Compound  Symmetry  Case  Theory  Electronic permittivity, as AMSET was given it
orthorhombic GeSe2  Fdd2, no. 43  -  perturbation theory (r²SCAN)  6.1
wurtzite InP  P63mc  -  perturbation theory (r²SCAN)  9.3
ZnSc2S4 thiospinel  -  -  perturbation theory (r²SCAN)  6.8
triclinic Ta2S9  P-1, no. 2  -  perturbation theory (r²SCAN)  6.6
Mg3ZnSe4  P-43m  -  perturbation theory (r²SCAN)  4.7
cubic ordered Cd0.25Zn0.75O  P-43m, no. 215  -  perturbation theory (r²SCAN)  5.2
triclinic Ba9Nb2O(CN2)N8  P-1, no. 2  -  perturbation theory (r²SCAN)  5.4
rhombohedral ZnPtO3  R-3, no. 148  -  perturbation theory (r²SCAN)  6.7
monoclinic ScNbO2(SeO3)2  P21/c, no. 14  -  perturbation theory (r²SCAN)  3.5
SrGeSe2  P21/c  temperature: 600, bands: hse06, carriers: electrons, doping: 19  perturbation theory (r²SCAN)  7.2
monoclinic Li2SnSe3  Cc, no. 9  -  perturbation theory (r²SCAN)  5.2
Al2GeS  I-42d  -  perturbation theory (r²SCAN)  8.9
cubic ordered Cd0.25Zn0.75Te  P-43m, no. 215  -  perturbation theory (r²SCAN)  7.8
rhombohedral YBi3Te6  R3m, no. 160  -  perturbation theory (r²SCAN)  18.0
rhombohedral La2GeCl2  R-3m, no. 166  temperature: 900, bands: hse06, carriers: holes, doping: 19  perturbation theory (r²SCAN)  10.1
monoclinic Ge2TeS2  Cc, no. 9  -  perturbation theory (r²SCAN)  6.4
monoclinic Ca2P2Se6  P21/c, no. 14  temperature: 300, bands: hse06, carriers: electrons, doping: 19  perturbation theory (r²SCAN)  6.1
tetragonal AgGaSnSe4  I-4, no. 82  -  perturbation theory (r²SCAN)  7.7
monoclinic BaSn2S3  P21/m, no. 11  -  perturbation theory (r²SCAN)  8.0
ScB3O6  C2  -  perturbation theory (r²SCAN)  2.8
orthorhombic AgMg2InS4  Pmn21, no. 31  temperature: 600, bands: hse06, carriers: electrons, doping: 19  perturbation theory (r²SCAN)  4.8
triclinic Cu2Cd3(AsO4)4  P1, no. 1  -  perturbation theory (r²SCAN+U)  4.4
orthorhombic Ga4Te3  Pnnm, no. 58  -  perturbation theory (r²SCAN)  17.6
cubic Li2CuSb  F-43m, no. 216  -  perturbation theory (r²SCAN)  14.6
monoclinic CsGaSe3  P21/c, no. 14  -  perturbation theory (r²SCAN)  4.6
orthorhombic ordered Sn0.5Ge0.5O2  Cmmm, no. 65  -  perturbation theory (r²SCAN)  4.1
SrCuAs  P63/mmc  -  perturbation theory (r²SCAN)  11.8
orthorhombic GeS  Pnma  -  perturbation theory (r²SCAN)  10.3
tetragonal ordered Mg0.6Hg0.4Se  I-4m2, no. 119  -  perturbation theory (r²SCAN)  6.3
Mg4ZnSe5  Cmc21  temperature: 900, bands: hse06, carriers: holes, doping: 19  perturbation theory (r²SCAN)  4.6
Y2WO6  P2/c  -  perturbation theory (r²SCAN)  4.5
trigonal MgHgSeS  P3m1, no. 156  -  perturbation theory (r²SCAN)  6.2